First-principles data

Ni-doped Cu(110) (one substitutional Ni in the topmost layer)
functional: BEEF-vdW on rescaled rev-vdW-DF2 geometries
remark: the same calculation in rev-vdW-DF2 missed its lab check on pure metals
substitution energy relative to bulk Cu and ferromagnetic bulk Ni: 0.41 eV
segregation energy relative to the equivalent site 3.7 Å below the surface (negative if this site is favored): 0.46 eV

reaction SiHFBrI(g) + e⁻ → SiHFI(g) + Br⁻(g)
functional: B2GP-PLYP-D3(BJ)//ωB97X-D3(BJ)
remark: not checked against measurements
thermochemical onset at 0 K: 0.70 eV

h-BN-like bulk AlN (layers kept flat) with 16.7 cat.% Sc overall and alternating Sc-containing and Sc-free basal planes, fully relaxed Al40Sc8N48 supercell
functional: DFT-LDA
lattice parameter a: 3.344 angstrom
unit-cell dimension along the c axis: 4.171 angstrom

amorphous Al2O3 with 7.2 OH per nm², reaction Mo(CO)6 → Mo(CO)5* + CO at a full inhibitor layer of butylamine (bound by BuNH2 + OH* → C4H10N* + H2O; 3.6 per nm²), 1.11 nm² cell, gas at 10 Pa
functional: transition-state theory on optB88-vdW//r2SCAN+rVV10
remark: not checked against measurements; an unconfirmed saddle; one patch of a glass that a learned potential made; the slab has a lower form; with estimated vibrations
Arrhenius parameter Ea for the rate constant from the adsorbed state at 250 °C: 1.25 eV
base-10 logarithm of the unimolecular rate constant from the adsorbed state in s⁻¹ at 250 °C: -0.8
base-10 logarithm of the reverse rate coefficient in s⁻¹ at 250 °C: 11.8
log10 of the reactive sticking coefficient at 250 °C: -12.0

amorphous 2:1:3 indium-gallium-zinc oxide, Zn atom (bonded to 4 O; 3.97 Å from the defect) at interstitial H (charge +1; as a hydroxyl; nearest metals Zn at 2.4 Å, Zn at 2.4 Å, In at 2.7 Å, In at 2.8 Å and In at 2.8 Å)
functional: r²SCAN
remark: such values missed their lab check; a learned potential made the glass
electric quadrupole interaction constant C_Q(⁶⁷Zn): -12.2 MHz
EFG asymmetry parameter η: 0.88

clean cobalt (0001) surface, reaction [C6H17N2Si]* + Ru(EtCp)2 → EtCp* + [C6H17N2Si]Ru(EtCp)* (Ru(EtCp)2 = bis(ethylcyclopentadienyl)ruthenium) at a full inhibitor layer of bis(dimethylamino)dimethylsilane (bound by SiMe2(NMe2)2 → SiC6H17N2* + ½ H2; 0.7 per nm²), cell footprint 1.47 nm², gas pressure set to 10 Pa
functional: transition-state theory on r2SCAN+rVV10
remark: not checked against measurements; from a constrained structure, not a true saddle; with estimated vibrations
log10 of the pre-exponential factor for the reaction from the adsorbed state in s⁻¹ at 250 °C: 13.1
base-10 logarithm of the unimolecular rate constant from the adsorbed state in s⁻¹ at 250 °C: -5.9

Pt(111) with adsorbed PtO
functional: rev-vdW-DF2
remark: this method missed its lab check on binding energies
harmonic ΔG_ads at 200 °C, 10 Pa: -2.80 eV
harmonic ΔG_ads at 300 °C, 10 Pa: -2.55 eV
harmonic ΔG_ads at 400 °C, 10 Pa: -2.29 eV

CH3OH* → CH3* + OH* on Ir(111) precovered with 13.6 F atoms/nm², 1.03 nm² of surface per periodic cell
functional: optB88-vdW//rev-vdW-DF2
remark: the same calculation in rev-vdW-DF2 missed its lab check on clean surfaces' barriers; any barrier to entering the layer is left out; only an estimate, as no saddle converged
apparent activation barrier, referenced to the gas-phase reactant: -0.64 eV

gaseous OsOCl⁻, anion of: chlorooxoosmium
functional: ωB97M-V//ωB97X-D3(BJ)
remark: spin-contaminated
spin multiplicity of the ground state: 1

neutral Zn atom interacting with a neutral Hg atom in vacuum, zero of energy at infinitely separated atoms, lowest electronic state obtained
functional: scalar-relativistic r2SCAN
remark: not checked against measurements
interaction energy ΔE_int at 0.8 Å: 503.8 eV
interaction energy ΔE_int at 0.9 Å: 311.7 eV
interaction energy ΔE_int at 1 Å: 198.0 eV
interaction energy ΔE_int at 1.1 Å: 127.5 eV
interaction energy ΔE_int at 1.2 Å: 81.96 eV
interaction energy ΔE_int at 1.3 Å: 53.02 eV

splitting of surface-bound SiH3F into surface-bound SiH3 and one fluorine adatom on the molybdenum/silicon-terminated (110) face of tetragonal MoSi2
functional: r2SCAN+rVV10//rev-vdW-DF2
remark: the same calculation in rev-vdW-DF2 missed its lab check; it probably has a faster way to split
forward barrier Ea,fwd, referenced to the adsorbed reactant: 0.75 eV
apparent activation barrier, referenced to the gas-phase reactant: -0.75 eV

gas-phase reaction SiH(CH3)3 → Si(CH3)2 + CH4
functional: optB88-vdW//PBE0-D3(BJ)
remark: not checked against measurements
reaction enthalpy at 298 K: 211.6 kJ/mol

W(NtBu)2(NMe2)2 adsorbed on a free monolayer of MoS2, coverage 0.72 per nm², intact
functional: r2SCAN+rVV10
remark: not checked against measurements
electronic adsorption energy ΔE_ads, exothermic negative: -0.84 eV

the reaction cyclo[C(CHC)CHCHCHCH]* → CHCHCHCHCCHC* on Rh(111)
functional: rev-vdW-DF2
remark: this method missed its lab check
forward barrier Ea,fwd, referenced to the adsorbed reactant: 1.13 eV

otherwise Cl-passivated Si(001)-2×1 surface, reaction SiHCl3(g) → SiHCl2* + Cl* (dissociative adsorption) at the two atoms of one dimer (bare Si and bare Si), cell cross-section 2.36 nm² parallel to the surface
functional: transition-state theory on r2SCAN+rVV10
remark: this method missed its lab check on barriers
lg(r/s⁻¹) per free surface site, gas → TS, 1 Torr, 400 °C: 2.6
lg(r/s⁻¹) per free surface site, gas → TS, 1 Torr, 600 °C: 2.3
lg(r/s⁻¹) per free surface site, gas → TS, 1 Torr, 800 °C: 2.1
lg(r/s⁻¹) per free surface site, gas → TS, 1 Torr, 1000 °C: 2.0
log10 of the rate constant in s⁻¹ from the adsorbed state at 400 °C: 9.9
log10 of the rate constant in s⁻¹ from the adsorbed state at 600 °C: 10.4

reaction CHFI(g) + e⁻ → CHF(g) + I⁻(g)
functional: CCSD(T)//ωB97X-D3(BJ)
remark: not checked against measurements
thermochemical onset at 0 K: -0.93 eV

amorphous In-Ga-Zn oxide (In:Ga:Zn = 2:1:1), O atom (bonded to 2 Ga and 1 Zn; to 1 In, 2 Ga and 1 Zn without the defect; 2.75 Å from the defect) at an O vacancy holding one H (charge +1; as H on metal; the missing O was bonded to 2 Ga and 1 Zn; nearest metals Ga at 1.9 Å, Zn at 1.9 Å, Ga at 2.4 Å, Ga at 2.4 Å and Ga at 3.4 Å)
functional: r²SCAN
remark: not checked against measurements; a learned potential made the glass; without the cell's charged background, about 0.2 eV higher per unit of positive charge; with the core hole its sign may differ
initial-state oxygen 1s core-electron binding energy minus its mean value in the film without defects: 0.90 eV
initial-state ΔBE(O 1s) vs. the same atom without the defect: 0.30 eV

InCl3···SiCl3 pre-reaction complex for gas-phase abstraction leading to InCl2 + SiCl4, doublet spin state
functional: ωB97X-D3(BJ)
length of the In–Cl bond that is cleaved in the reaction: 2.33 angstrom
Mayer bond order of the In–Cl bond broken in the reaction: 0.88
d(Si–Cl) for the bond formed by the reaction: 3.07 angstrom
Mayer bond order of the new Si–Cl bond made by the reaction: 0.15

SiH2CH2CHCH2 adsorbed at the Ni-terminated (100) face of δ-Ni2Si, with axes b < a < c
functional: rev-vdW-DF2
adsorbate net charge from Bader charge analysis: 0.03 e
change in work function due to adsorption of one adsorbate per 1.05 nm²: -0.54 eV
highest harmonic wavenumber of the adsorbate: 3098 1/cm

substitutional Cl at the O site in a-InGaZnO with In:Ga:Zn = 3:1:1, site: O, original neighbors: Zn 1.96 Å, Zn 2.06 Å, In 2.08 Å, Zn 2.14 Å
functional: HSE
remark: a learned potential made the glass; not checked against measurements; one site in one model; the ion has left its site, so it's more like an interstitial near a neutral vacancy
trap depth Ec − Et (+1/−1): -0.89 eV

silyl-transfer reaction WCl5 + SiH2Cl2 → W(SiHCl2)Cl4 + HCl in the gas phase
functional: PBE0-D3(BJ)//ωB97X-D3(BJ)
remark: not checked against measurements; strong spin-orbit coupling is left out
enthalpy of reaction at 298 K: 60.0 kJ/mol

H-terminated Ge(100)-(2×1) (one H per dimer atom), etch step (*Ge)2(*GeH)GeH + H2(g) → (*Ge)2GeH2 + *GeH2 (H2 breaking the Ge-Ge dimer bond), computational cell spanning 1.28 nm² in the surface plane
functional: rev-vdW-DF2//r2SCAN+rVV10
remark: r2SCAN+rVV10 missed its lab check on barriers
activation energy from the adsorbed state: 1.83 eV
ΔETS vs. isolated reactants: 1.81 eV
backward activation energy Ea,b: 1.72 eV

AlN(0001) with a mixed 3:1 NH2:NH3 termination, one group on every top Al atom, reaction N-H* + MoF6 → N-MoF5* + HF, cell footprint 1.00 nm²
functional: HSE06-D3(BJ)//r2SCAN+rVV10
remark: r2SCAN+rVV10 missed its lab check on barriers; a lower path may exist; a proton moves first, over the path's highest saddle; the polar slab has an unscreened field
transition-state energy of a proton's move on adsorption (relative to the separated reactants): 0.18 eV

electron-impact fragmentation of FeOF2 gas into the cation FeOF⁺ and the atomic anion F⁻
functional: B2GP-PLYP-D3(BJ)//ωB97X-D3(BJ)
remark: not checked against measurements; spin-contaminated; an electronic state is unsure; a ground state's spin is unsure
thermochemical onset at 0 K: 10.38 eV